LiNbO3-type zinc metastannate (under uniaxial strain of +4.5% in the [1-100] direction, other dimensions fixed) was studied in DFT (PBEsol) (remark: doubtful), where its relative permittivity εr (electronic contribution, averaged over directions) equals 5.296 and its mean long-wavelength refractive index equals 2.301.
In5 N1 P4 (R3m) was studied in PET-OMAD-S+D3(BJ) (machine-learned potential), where its volume per atom equals 23 A^3/atom.
Hf2 Pt1 W1 (Fm-3m) was studied in r2SCAN+D3(BJ), where its formation enthalpy equals -0.5 eV atom⁻¹.
Hf1 S3 Se3 Zr2 (P1) was studied in GW (G0W0@HSE06), where its computed E_gap equals 1.6 eV.